We ran RPBE ΔSCF on r²SCAN+rVV10 geometries on a Xe atom (bonded to Ta of the surface) of reacted XeF2 (split into Xe (on Ta) and 2 × F (on Ta)) on bare, distorted (100) surface of cubic TaN (adsorbate coverage of 0.65 per nm²) (remark: its lab check passed, but had no case like this; the thin slab distorts; the surface is metastable, as it has a lower form; the slab is probably too thin, so it may be 0.4 eV off; other products may be lower) and found that its BE(Xe 3d5/2) relative to the Fermi edge with single-line experimental calibration is 671.37 eV. We ran RPBE ΔSCF on r²SCAN+rVV10 geometries on a Xe atom (no bond to the surface) of reacted XeF2 (split into Xe (with no bond to the surface) and 2 × F (on Si)) on CoSi2(111) (bare, Si-Co-Si termination) (adsorbate coverage of 0.91 per nm²) (remark: its lab check passed, but had no case like this; other products may be lower) and found that its BE(Xe 3d5/2) relative to the Fermi edge with single-line experimental calibration is 669.82 eV. When a Xe atom (bonded to Ti of the surface) of reacted XeF2 (split into Xe (on Ti) and 2 × F (on Ti)) on bare C54-TiSi2(001) (coverage 0.64 per nm²) is calculated with r²SCAN ΔSCF on r²SCAN+rVV10 geometries (remark: its lab check passed, but had no case like this; the thin slab distorts; the surface is metastable, as it has a lower form; other products may be lower), the BE(Xe 3d5/2) relative to the Fermi edge with single-line experimental calibration is 671.09 eV. We ran r²SCAN ΔSCF on r²SCAN+rVV10 geometries on a Xe atom (bonded to Ir of the surface) of reacted XeF2 (split into Xe (on Ir) and 2 × F (on Ir)) on Ir(111) slab with a p(2×2) array of O adatoms in threefold fcc positions (¼ monolayer) (adsorbate coverage of 0.98 per nm²) (remark: its lab check passed, but had no case like this; other products may be lower) and found that its BE(Xe 3d5/2) relative to the Fermi edge with single-line experimental calibration is 669.31 eV. When a Xe atom (in FXe; bonded to F, and to C of the surface) of reacted XeF2 (split into CH3FXe (with CH3 from the slab, with no bond to the surface) and F (on Si)) on α-cristobalite SiO2(101) with 4.9 Si-CH3 per nm² (coverage 0.61 per nm²) is calculated with PBEsol ΔSCF on r²SCAN+rVV10 geometries (remark: its lab check passed, but had no case like this; other products may be lower), the Xe 3d5/2 core ionization energy (relative to the vacuum level of the surface with no adsorbate, calibrated using one experimental peak) is 676.70 eV. We ran RPBE ΔSCF on r²SCAN+rVV10 geometries on a Xe atom (no bond to the surface) of reacted XeF2 (split into Xe (with no bond to the surface) and 2 × F (on Ti)) on (111) surface of TiN with a full oxygen overlayer where the next nitrogen layer would lie and hydrogen on every third oxygen atom (adsorbate coverage of 1.08 per nm²) (remark: its lab check passed, but had no case like this; an idealized termination; other products may be lower; the hole is probably overscreened in this small cell) and found that its BE(Xe 3d5/2) relative to the Fermi edge with single-line experimental calibration is 671.49 eV. We ran PBEsol ΔSCF on r²SCAN+rVV10 geometries on a Xe atom (no bond to the surface) of reacted XeF2 (split into Xe (with no bond to the surface) and 2 × F (on Si)) on (2×1)-reconstructed Si(100) surface with each dimer atom capped by one F (adsorbate coverage of 0.85 per nm²) (remark: its lab check passed, but had no case like this; other products may be lower) and found that its Xe 3d5/2 core ionization energy (relative to the vacuum level of the surface with no adsorbate, calibrated using one experimental peak) is 675.53 eV. When a Xe atom (no bond to the surface) of reacted XeF2 (split into Xe (with no bond to the surface), F (with no bond to the surface) and F (on Si)) on β-Si3N4(0001) surface with 6.0 NH2 and 6.0 NH groups per nm² (adsorbate coverage of 0.67 per nm²) is calculated with PBEsol ΔSCF on r²SCAN+rVV10 geometries (remark: its lab check passed, but had no case like this; other products may be lower), the Xe 3d5/2 core ionization energy (relative to the vacuum level of the surface with no adsorbate, calibrated using one experimental peak) is 674.28 eV.